Calculated properties

When an isolated neutral Sn–Sb atom pair (lowest-lying state found, measured from the free-atom dissociation limit) is calculated with scalar-relativistic ωB97M-V (remark: not checked against measurements), the interaction energy (1.4 Å apart) is 51.25 eV, the interaction energy (1.5 Å apart) is 33.52 eV, the interaction energy (1.6 Å apart) is 21.68 eV, the interaction energy (1.8 Å apart) is 8.132 eV, the interaction energy (2 Å apart) is 1.848 eV and the interaction energy (2.2 Å apart) is -0.849 eV.
When an isolated neutral Na–Nb atom pair (lowest-lying state found, measured from the free-atom dissociation limit) is calculated with scalar-relativistic Hartree-Fock (remark: not checked against measurements), the interaction energy (0.5 Å apart) is 929.2 eV, the interaction energy (0.6 Å apart) is 515.7 eV, the interaction energy (0.7 Å apart) is 300.0 eV, the interaction energy (0.8 Å apart) is 187.3 eV, the interaction energy (0.9 Å apart) is 124.6 eV and the interaction energy (1 Å apart) is 86.50 eV.
When an isolated neutral Ne–Te atom pair (lowest-lying state found, measured from the free-atom dissociation limit) is calculated with scalar-relativistic PBE0 (remark: not checked against measurements), the interaction energy (0.5 Å apart) is 1012.1 eV, the interaction energy (0.6 Å apart) is 579.6 eV, the interaction energy (0.7 Å apart) is 356.5 eV, the interaction energy (0.8 Å apart) is 227.5 eV, the interaction energy (0.9 Å apart) is 143.0 eV and the interaction energy (1 Å apart) is 88.76 eV.
We ran scalar-relativistic Hartree-Fock on an isolated neutral Ru–Pb atom pair (lowest-lying state found, measured from the free-atom dissociation limit) (remark: not checked against measurements) and found that its interaction energy (0.4 Å apart) is 8122.7 eV, its interaction energy (0.45 Å apart) is 5673.4 eV, its interaction energy (0.5 Å apart) is 4082.1 eV, its interaction energy (0.6 Å apart) is 2269.6 eV, its interaction energy (0.7 Å apart) is 1317.4 eV and its interaction energy (0.8 Å apart) is 780.0 eV.